First-principles data

A neutral Ca vacancy in CaMgTe2 (space group P3m1) (under +1.2% of biaxial strain in the (0001) plane, 36-atom cell) was studied in HSE06@PBE, where its calculated HOMO-LUMO gap equals 1.353 eV.
the antifluorite K2Te (111) surface (d_slab = 19.0 Å) was studied in DFT-PBE, where its VBM depth below vacuum equals 3.52 eV.